At the r²SCAN+rVV10 level, F-43m ZnTe(110) on P3221 SiO2(01-11) shows a work of separation of 0.15 J/m², a shortest distance across of 3.39 Å and an interface dipole of 0.04 eV.
According to r²SCAN shifted to the HSE06 gap, Na2 Pb1 Pu1 S4 in P2/m has an onset of direct absorption at 10 per μm of 2.96 eV.
According to r²SCAN, S migration by the vacancy mechanism in Si2N2O in Cmc21 (orthorhombic, on N's site, paired with a vacancy of N, charge +2) (remark: r2SCAN's barrier changed by -0.34 eV from the smaller supercell to the larger, so it may not be converged in the cell's size; Of the many placings with an O atom on a site of N, only 15 close ones were among the starts) has a migration barrier (along [0 0 1]) of 5.12 eV, a top of the highest hop in which the guest moves of 4.71 eV, a upper bound on the migration barrier (within the (1 0 0) plane) of 5.41 eV and a upper bound on the migration barrier (in all three dimensions) of 8.05 eV.
According to r²SCAN, Ba1 O6 Os1 Pt1 in P312 has a spin wave stiffness of 106 meV Å² and an exchange stiffness of 0.62 pJ/m.
At the r²SCAN+SOC level, Ni1 Te4 Ti2 in C2/m shows an orbital moments (spins along [0.54 0 1], Ni) of 0.060 μB, an orbital moments (spins along [0.54 0 1], Ti) of -0.002 μB, an orbital moments (spins along [−0.32 0 1], Ni) of 0.035 μB and an orbital moments (spins along [−0.32 0 1], Ti) of -0.004 μB.
At the r²SCAN level, Fe2 Ga2 Pt1 Rh1 Ti2 in P-4m2 shows a field gradient Vzz (Pt) of 3.49 ×10²¹ V/m² and a field gradient's asymmetry (Pt) of 0.57.
According to r²SCAN+rVV10 shifted to the HSE06 gap, tetragonal CsAuBr3 perovskite in I4/mmm has a refractive index at 589 nm of 1.55.
According to r²SCAN+SOC, electron transport in Bi6 Ge1 Te10 in R-3m (remark: The undoped crystal's own electrons and holes change the coefficient by 10 μV/K or more up to 10¹⁹ per cm³ at 300 K, up to 10¹⁹ at 600 K and up to 10²⁰ at 900 K, and the second set's often at heavier doping and lower temperature too. Those values hang on the gap, and on giving electrons and holes the same relaxation time. r2SCAN usually makes a gap too narrow. HSE06 gives these bands a gap of 0.02 eV) has a highest power factor over relaxation time (with a coefficient of at least 100 microvolt per K, 300 K) of 3.4 ×10¹⁰ W/(m K² s), a highest power factor over relaxation time (with a coefficient of at least 100 microvolt per K, 600 K) of 7.7 ×10¹⁰ W/(m K² s) and a highest power factor over relaxation time (with a coefficient of at least 100 microvolt per K, 900 K) of 13 ×10¹⁰ W/(m K² s).
At the r²SCAN+rVV10 level, Sb(0001) on HfO2(110) (polar orthorhombic hafnia structure) (remark: this method failed a lab check: a work of adhesion's change between two substrates) shows a work of separation of 0.57 J/m², a work of adhesion (at most twice the metal's surface energy) of 0.42 J/m² and a contact angle of 0 degrees.
At the HSE06 level, Au2 Cs2 Pa1 Te4 in C2/m shows a calculated band gap of 1.49 eV.
At the r²SCAN+rVV10 level, Mn2SnS6 in C2/m shows a Curie Weiss temperature of 229 K and a slowest magnon speed of 1.2 km/s.
At the r²SCAN+rVV10 level, Cs2HgH2Br6 in C2/m shows a quadrupole coupling size (Hg) of 337 MHz and a highest NQR line (Hg) of 169 MHz.